Computed values

NbTa7 in Im-3m, no. 229
functional: PET-MAD-S 1.6 (machine-learned potential)
frequency of the lowest Γ-point optical mode (negative values denote imaginary frequencies): 82.34 cm-1

In2ClI in Amm2, no. 38
functional: rVV10
hole eff. mass (directional harmonic avg.): 0.338 m₀

InCu2ScO4 in C2/m, no. 12
functional: LDA
electron effective mass: 0.50 m₀

SnZrPb2O6 in Pmm2, no. 25
functional: PBE
mean atomic volume: 14.6 A^3/atom

Rh3AgB4 in Pmm2
functional: PET-OMAD-S (machine-learned potential)
remark: doubtful: it relaxed to a cell whose proportions differ from the given one's by over 8%
incompressibility: 247 GPa

NbTaNa2O6 in P4/mmm, no. 123
functional: PBEsol
remark: doubtful
frequency of the lowest Γ-point optical mode (negative values denote imaginary frequencies): -152.0 cm-1

NbGaSr2O6 in P4/mmm, no. 123
functional: MACE-MPA-0 (machine-learned potential)
mean atomic volume: 13.0 A^3/atom

SnSi3C2Ge2 in Pmm2, +1.5% uniaxial strain along [010], other dimensions held
functional: PBEsol
avg. NN distance rNN: 2.080 Å
shortest Ge–X distance (X in the first shell): 2.372 Å
first-shell Ge bond distance (max.): 2.447 Å

VZrHf2O8 in Pmm2, no. 25
functional: PET-OMat-S (machine-learned potential)
remark: without LO-TO splitting
maximum zone-center phonon frequency (no LO-TO splitting): 676 cm-1

hexagonal tungsten disilicide in P6_222, no. 180, -4.5% biaxial strain in the (0001) plane
functional: HSE06
theoretical Eg: 0.89 eV
expt.: WSi2 (hexagonal, P6222): band gap = 0.4 eV (film, from temperature dependence of resistivity, resistivity versus temperature)

Sc2Ge2Se5, ultrathin sheet, +2% biaxial strain in its plane
functional: PBE
electron effective mass: 0.17 m₀

InGaO2 in R3m
functional: PBE+D3
mean atomic volume: 15.5 A^3/atom